At the the study of a defect in HSE06 (with r2SCAN's lattice and size correction) level, O-site F in Sr3As2O6 [R-3c] shows a HSE06 depth of the F donor level below the CBM of 2.35 eV, a HSE06 acceptor ionisation energy of the defect, measured from the top of the valence band of 2.99 eV and a HSE06 depth of the defect's deepest level from the nearer band edge of 2.26 eV.
According to a hydrogen-like model (on r2SCAN's band mass), O-site F in magnesium zinc oxide Mg13Zn4O17 [I4/m] (remark: a hydrogen-like estimate) has a HSE06 depth of the F donor level below the CBM of 0.03 eV and a HSE06 depth of the defect's deepest level from the nearer band edge of 0.03 eV.
At the the study of a defect in HSE06 (with r2SCAN+rVV10's lattice and size correction) level, F on S's site in ScSBr [R3m] shows a HSE06 depth of the F donor level below the CBM of 0.47 eV and a HSE06 depth of the defect's deepest level from the nearer band edge of 0.47 eV.
At the the study of a defect in HSE06 (with r2SCAN+rVV10's lattice and size correction) level, S-site F in magnesium scandium indium sulfide MgScInS4 [P4122] shows a HSE06 depth of the F donor level below the CBM of 0.44 eV, a HSE06 acceptor ionisation energy of the defect, measured from the top of the valence band of 2.80 eV and a HSE06 depth of the defect's deepest level from the nearer band edge of 0.44 eV.